HSE06 predicts that the (010) surface plane of Y$_4$CuIn intermetallic (P2$_1$/m, monoclinic) (10.4 Å film) has an average DOS within approximately ±0.2 eV of the Fermi level of 0.760 states/eV per atom.
HSE12s+SOC gives the (110) surface of Ti3RhZn2 (P4mm) (8.8 Å film) an average DOS within approximately ±0.2 eV of the Fermi level of 0.639 states/eV per atom.
PBEsol predicts that the (001) surface plane of LaYBi intermetallic (I4/mmm, tetragonal) (8.9 Å film) has an average DOS within approximately ±0.2 eV of the Fermi level of 0.992 states/eV per atom.
r2SCAN gives the (010) surface plane of AuAg$_4$Al intermetallic (Cmmm, orthorhombic) (12.5 Å film) an average DOS within approximately ±0.2 eV of the Fermi level of 0.299 states/eV per atom.
PBEsol+SOC gives MnNi$_2$Zn intermetallic (Fm$\bar{3}$m, cubic) an average DOS within approximately ±0.2 eV of the Fermi level of 0.661 states/eV per atom, a maximum local spin moment of 3.333 Bohr magnetons and a largest magnitude of the atomic orbital moment μ$_L$ of 0.031 Bohr magnetons.
PBEsol gives the (100) surface plane of Pt$_2$PdNi$_6$ intermetallic (P4$_2$/mnm, tetragonal) (7.7 Å film) an average DOS within approximately ±0.2 eV of the Fermi level of 1.618 states/eV per atom, a spin polarization near E$_F$ of -71.15 % and a maximum local spin moment of 0.878 Bohr magnetons.
PBEsol gives a (10-10) film of TiPdIn (about 8 Å thick, with Ga for the outermost In) an average DOS within approximately ±0.2 eV of the Fermi level of 0.954 states/eV per atom.
PBEsol predicts that Mn$_5$Co intermetallic (P$\bar{6}$2m, hexagonal) has an average DOS within approximately ±0.2 eV of the Fermi level of 1.239 states/eV per atom.
LDA predicts that the (110) surface plane of Ni$_3$ZnAl$_2$ intermetallic (P4/mmm, tetragonal) (4.1 Å film) has an average DOS within approximately ±0.2 eV of the Fermi level of 0.652 states/eV per atom.
PBEsol predicts that YRuSn3 (I4mm) has an average DOS within approximately ±0.2 eV of the Fermi level of 0.384 states/eV per atom, a modulus of rigidity (Hill average) of 14.91 GPa, a Young's modulus (Voigt–Reuss–Hill average) of 42.33 GPa, an elastic tensor component C$_{11}$ of 118.3 GPa, an elastic tensor component C$_{12}$ of 68.98 GPa and an elastic tensor component C$_{13}$ of 73.40 GPa.
optPBE-vdW predicts that NiSn$_3$ intermetallic (P6$_3$/m, hexagonal) has an average DOS within approximately ±0.2 eV of the Fermi level of 0.384 states/eV per atom.
AM05 predicts that the (101) surface plane of LaRhAsF (P4/nmm, tetragonal) (10.9 Å film) has an average DOS within approximately ±0.2 eV of the Fermi level of 0.378 states/eV per atom.
LDA predicts that BaIrRh$_2$In$_4$ intermetallic (R$\bar{3}$m, rhombohedral) has an average DOS within approximately ±0.2 eV of the Fermi level of 0.533 states/eV per atom.
PBEsol gives the (110) surface plane of Rh$_5$Cu intermetallic (C2/m, monoclinic) (6.8 Å film) an average DOS within approximately ±0.2 eV of the Fermi level of 1.802 states/eV per atom.
HSE06 predicts that the (110) surface plane of Pt$_5$Cu intermetallic (P4/mmm, tetragonal) (7.8 Å film) (remark: doubtful) has an average DOS within approximately ±0.2 eV of the Fermi level of 0.721 states/eV per atom.
SOGGA gives the (101) surface of Sc2TiZn3 (P4/mmm) (12.3 Å film) an average DOS within approximately ±0.2 eV of the Fermi level of 1.147 states/eV per atom.
HSE06 gives Fe2Al (P-3m1) an average DOS within approximately ±0.2 eV of the Fermi level of 0.221 states/eV per atom, a spin polarization near E$_F$ of 14.98 % and a maximum local spin moment of 2.764 Bohr magnetons.
PBEsol predicts that the (110) surface plane of BaSr$_2$Ca$_3$ intermetallic (P4/mmm, tetragonal) (9.7 Å film) has an average DOS within approximately ±0.2 eV of the Fermi level of 1.477 states/eV per atom.
HLE17 predicts that a (100)-cut slab of FePt$_2$Ni intermetallic (about 9 Å thick, with Ru for the outermost Fe) has an average DOS within approximately ±0.2 eV of the Fermi level of 0.902 states/eV per atom, a spin polarization near E$_F$ of -62.30 % and a maximum local spin moment of 3.284 Bohr magnetons.
r2SCAN gives the (101) surface plane of ScZr$_4$In$_5$ intermetallic (P4/mmm, tetragonal) (9.3 Å film) an average DOS within approximately ±0.2 eV of the Fermi level of 0.774 states/eV per atom.
HSE06 gives the (100) surface plane of Pt$_2$Au$_2$Cu$_3$ intermetallic (P$\bar{1}$, triclinic) (8.1 Å film) an average DOS within approximately ±0.2 eV of the Fermi level of 0.283 states/eV per atom.
PBEsol gives a (10$\bar{1}$0)-cut slab of Sr$_2$RhGa$_6$ intermetallic (about 10 Å thick (on the ordered crystal's own axes), with Sn for the outermost Ga) an average DOS within approximately ±0.2 eV of the Fermi level of 0.405 states/eV per atom.
r2SCAN gives the (110) surface plane of Ca$_4$Mg$_5$Sc intermetallic (P4/mmm, tetragonal) (10.7 Å film) an average DOS within approximately ±0.2 eV of the Fermi level of 0.871 states/eV per atom.
PBEsol gives the titanium indium tin carbide Ti$_4$InSnC$_2$ (P$\bar{6}$m2, hexagonal) an average DOS within approximately ±0.2 eV of the Fermi level of 0.375 states/eV per atom, a modulus of rigidity (Hill average) of 104.9 GPa, a Young's modulus (Voigt–Reuss–Hill average) of 253.0 GPa, an elastic tensor component C$_{11}$ of 296.4 GPa, an elastic tensor component C$_{12}$ of 79.76 GPa and an elastic tensor component C$_{13}$ of 67.89 GPa.
HSE06 predicts that TaSnSe2 (P63/mmc) (remark: doubtful) has an average DOS within approximately ±0.2 eV of the Fermi level of 0.332 states/eV per atom.
BEEF-vdW predicts that the (100) surface plane of LaIr$_2$In$_2$ intermetallic (I4/mmm, tetragonal) (6.4 Å film) has an average DOS within approximately ±0.2 eV of the Fermi level of 0.824 states/eV per atom.
r2SCAN gives the (100) surface of ScHfTi2Sb2 (I4mm) (5.9 Å film) an average DOS within approximately ±0.2 eV of the Fermi level of 1.466 states/eV per atom.
r2SCAN predicts that the (010) surface plane of nickel silicide Ni$_5$Si (Cmmm, orthorhombic) (10.2 Å film) has an average DOS within approximately ±0.2 eV of the Fermi level of 0.857 states/eV per atom and a maximum local spin moment of 0.466 Bohr magnetons.
HSE06 predicts that the (100) surface plane of AuIn$_8$ intermetallic (I4/mmm, tetragonal) (14.7 Å film) has an average DOS within approximately ±0.2 eV of the Fermi level of 0.372 states/eV per atom.
PBEsol gives a (010)-cut slab of lithium iron lead oxide LiFePb$_2$O$_6$ (about 8 Å thick (on the ordered crystal's own axes)) (remark: not the ground state) an average DOS within approximately ±0.2 eV of the Fermi level of 0.224 states/eV per atom, a spin polarization near E$_F$ of 8.46 % and a maximum local spin moment of 2.870 Bohr magnetons.
BEEF-vdW predicts that the (110) surface plane of TiNb$_2$Mo$_3$ intermetallic (P4/mmm, tetragonal) (6.7 Å film) (remark: doubtful) has an average DOS within approximately ±0.2 eV of the Fermi level of 1.143 states/eV per atom.
r²SCAN-L gives SrInSn$_4$ intermetallic (Immm, orthorhombic) an average DOS within approximately ±0.2 eV of the Fermi level of 0.400 states/eV per atom.